Simulation summary

## GaMgLi4 (space group P6/mmm)
r2SCAN results
interband contribution to ε2 at 0.5 eV: 22
interband contribution to ε2 at 0.75 eV: 27
interband contribution to ε2 at 1 eV: 27
interband contribution to ε2 at 1.25 eV: 29
interband contribution to ε2 at 1.5 eV: 23
interband contribution to ε2 at 2 eV: 9.4

## Zn3Ir2NiZr3 (space group P-62m)
r2SCAN results
optical reflectivity R at 450 nm: 56 %
optical reflectivity R at 550 nm: 59 %
optical reflectivity R at 633 nm: 53 %
optical reflectivity R at 650 nm: 52 %

## Ta2VRu5 (space group Pbam)
r2SCAN results
wavelength at the reflectance minimum: 690 nm
minimum reflectance of the dip: 56 %

## ZnMo (space group I4/mmm)
r2SCAN results
modulus of elasticity in shear: 56.0 GPa
E: 152 GPa
Poisson ratio: 0.36
mass density: 9.03 g/cm3
inverse volume compressibility: 176 GPa
universal anisotropic index: 5.8

## Zn2Au3Ag3 (space group Cmcm)
r2SCAN results
optical reflectivity R at 450 nm: 78 %
optical reflectivity R at 550 nm: 84 %
optical reflectivity R at 633 nm: 85 %
optical reflectivity R at 650 nm: 86 %

## C8H10CdK2N2 (space group C2/c)
r²SCAN+rVV10 results
first-order pressure coefficient of the electronic gap: -170 meV/GPa
computed band gap volume deformation potential: 1.83 eV
computed V(∂Eg^dir/∂V): 1.60 eV
inverse volume compressibility: 10.7 GPa

## CoNiRa2S4 (space group P4mm)
r2SCAN results
Ni 3d PDOS per atom integrated over occupied states: 8.5
Ni 3d-band center vs. EF (occupied states): -2.96 eV
Co 3d PDOS per atom integrated over occupied states: 7.5
Co 3d-band center vs. EF (occupied states): -3.10 eV
S 3p PDOS per atom integrated over occupied states: 5.2
S 3p-band center vs. EF (occupied states): -3.18 eV

## AlPt4Sr2Ge3 (space group P-4m2)
r2SCAN results
Vzz(Sr): 1.71 ×10²¹ V/m²
(Vxx − Vyy)/Vzz at the Sr site: 0.53
absolute value of eQV_zz/h at the strontium nucleus: 12.6 MHz
highest Sr NQR frequency: 2.05 MHz
Vzz(Al): -1.03 ×10²¹ V/m²
(Vxx − Vyy)/Vzz at the Al site: 0.00

## EuRb2Cl4 (space group I4/mmm)
r²SCAN+rVV10 shifted to the HSE06 gap results
computed absorption onset energy minus bandgap: 0.24 eV
threshold energy for direct absorption of 10 per micrometer: 3.81 eV
direct contribution to the absorption coefficient at 589 nm: 0.00 per μm
theoretical maximum power conversion efficiency of a 0.5 μm thick solar cell from direct absorption: 5.2 %

## Al4Zn2Sr3 (space group C2/m)
r2SCAN results
bare conduction-electron plasma energy Ep: 3.15 eV
minimum unscreened ħω_p over polarizations: 2.31 eV
lowest plasmon energy: 11.45 eV
quasi-static Q_LSPR (−ε1/ε2) at 633 nm: 0.15
solar absorptance αs (opaque): 43 %
T_lum (film thickness 10 nm): 28 %

## InIrSr3 (space group Pmmn)
r2SCAN results
Ir 5d PDOS per atom integrated over occupied states: 8.8
Ir 5d-band center vs. EF (occupied states): -1.85 eV
In 5s PDOS per atom integrated over occupied states: 1.6
In 5s-band center vs. EF (occupied states): -5.33 eV
In 5p PDOS per atom integrated over occupied states: 2.8
In 5p-band center vs. EF (occupied states): -1.52 eV

## Li2Al2Si4O11(OH)2·H2O (space group P1)
r2SCAN results
O 2p PDOS per atom integrated over occupied states: 5.2
oxygen 2p band centre (filled states only, valence band top at zero): -3.21 eV

## GaInZnS4 (space group I-4)
r2SCAN results
conduction-band density-of-states effective mass: 0.24 mₑ
conduction band effective density of states Nc at room temperature: 3e+18 cm⁻³
energy separation between the two lowest conduction bands: 1.29 eV
hole effective mass mh*: 1.2 mₑ
hole DOS effective mass: 3.8 mₑ
Nv at room temperature: 1.9e+20 cm⁻³

## Zn2Ni2Ca3P4 (space group P-3m1)
r2SCAN results
wavelength at the reflectance minimum: 620 nm
minimum reflectance of the dip: 26 %

## Pd8Si2Bi (space group C2/m)
r2SCAN results
modulus of elasticity in shear: 42.9 GPa
E: 117 GPa
Poisson ratio: 0.37
mass density: 10.7 g/cm3
inverse volume compressibility: 145 GPa
universal anisotropic index: 1.3

## Rh3RuSc4 (space group Pmmm)
r2SCAN results
Sc 3d PDOS per atom integrated over occupied states: 1.8
Sc 3d-band center vs. EF (occupied states): -2.30 eV
Ru 4d PDOS per atom integrated over occupied states: 7.6
Ru 4d-band center vs. EF (occupied states): -1.86 eV
Rh 4d PDOS per atom integrated over occupied states: 8.4
Rh 4d-band center vs. EF (occupied states): -2.65 eV